Computed values

According to RPBE on rescaled r²SCAN geometries, a freestanding (001) thin film (t = 0.84 nm) of NiSi (nickel silicide) (Pnma, #62) (slab of 12 atomic layers cleaved to leave Si 0.59 Å above the underlying Ni plane on each face, upper face carrying an ordered array of 5.9 H adatoms per nm²) has an electronic density of states D(EF) per atom of the conducting material of 0.470 states/(eV atom).

According to PBEsol, anti-site disordering in MoSi2 (molybdenum silicide) (I4/mmm, #139) (long-range order parameter S = 0.90, with 1 fully ordered and 0 fully disordered) (remark: run without spin, though such a defect may be magnetic) has a Fermi-level DOS per atom of 0.24 states/(eV atom) and an energy per atom relative to the perfect crystal of 0.156 eV per atom.

At the r²SCAN on PBEsol geometries level, randomly distributed O interstitials in W (Im-3m, #229) (N_defects/N_sites = 3.0/100) shows a Fermi-level DOS per atom of 0.42 states/(eV atom).

According to PBEsol, a freestanding (111) thin film (t = 0.2 nm) of Co (Fm-3m, #225) (1-atom-thick layer) has a Fermi-level DOS per atom of 1.84 states/(eV atom).

According to RPBE on rescaled r²SCAN geometries, a freestanding (110) thin film (t = 1.09 nm) of Ir (Fm-3m, #225) (slab of 8 atomic layers, ordered H adlayer (9.5 atoms/nm²) on the top surface) has an electronic density of states D(EF) per atom of the conducting material of 1.37 states/(eV atom).

At the RPBE on rescaled r²SCAN geometries level, a free-standing 0.79 nm diameter [001] nanowire of TiSi2 (Fddd) (with a the shortest axis and c the longest, 30 atoms per repeat, as Ti10Si20) (remark: partly reconstructed from the ideal cut) shows a smearing-broadened DOS(EF) for an in-gap Fermi level of 0.184 states/(eV atom).

According to PBEsol on rescaled r²SCAN geometries, a freestanding [110]-oriented nanowire, 0.46 nm in diameter, of Pt-Al compound PtAl (P213, #198) (8 atoms per unit cell, composition Al4Pt4) (remark: partly reconstructed from the ideal cut) has a smearing-broadened DOS(EF) for an in-gap Fermi level of 0.0126 states/(eV atom).

According to PBEsol + non-self-consistent spin-orbit coupling on rescaled r²SCAN geometries, a freestanding (100) thin film (t = 1.17 nm) of NbP (niobium phosphide) (I41md, #109) (number of atomic layers N = 7) (remark: functionals differ widely on its moments) has a Fermi-level DOS per atom of 0.371 states/(eV atom).

According to RPBE on rescaled r²SCAN geometries, a freestanding (0001) thin film (t = 0.72 nm) of TaN (tantalum nitride) (P-6m2, #187) (5-layer slab, Ta-terminated on both sides) (remark: functionals differ widely on its moments) has a Fermi-level DOS per atom of 0.618 states/(eV atom).

According to PBEsol, Al randomly substituted for W in W2N (tungsten nitride) (I41/amd, #141) (18% of W sites, equivalent to 12.0 per 100 total lattice sites) has a Fermi-level DOS per atom of 0.41 states/(eV atom).

At the r2SCAN level, a freestanding (110) thin film (t = 1.21 nm) of Rh (Fm-3m, #225) (slab of 9 atomic layers, ordered Cl adlayer (9.8 atoms/nm²) on the top surface) (remark: magnetic here, unlike the bulk, perhaps spuriously; functionals differ widely on its moments) shows an electronic density of states D(EF) per atom of the conducting material of 1.20 states/(eV atom).

At the r2SCAN level, a freestanding (100) thin film (t = 0.33 nm) of TiSi (titanium silicide) (Pnma, #62) (slab of 4 atomic layers cleaved to leave Ti 0.86 Å above the underlying Si plane on each face) shows a Fermi-level DOS per atom of 0.272 states/(eV atom).

At the r2SCAN level, a free-standing 1.19 nm thick (001) film of PtSi (Pnma) (16 atomic layers, both faces Si-terminated and cut 0.66 Å above the next Pt layer) shows a Fermi-level DOS per atom of 0.214 states/(eV atom).

At the RPBE on rescaled r²SCAN geometries level, a freestanding (100) thin film (t = 1.85 nm) of Ag (Fm-3m, #225) (number of atomic layers N = 9) shows a Fermi-level DOS per atom of 0.287 states/(eV atom).

According to PBEsol, randomly distributed N interstitials in WSi2 (tungsten silicide) (I4/mmm, #139) (N_defects/N_sites = 12.2/100) (remark: a cell changed shape, which a film might not allow) has a Fermi-level DOS per atom of 0.22 states/(eV atom).

According to r²SCAN on PBEsol geometries, randomly placed interstitial H atoms in NiSi2 (Fm-3m) (2.9 per 100 lattice sites) has a Fermi-level DOS per atom of 0.23 states/(eV atom).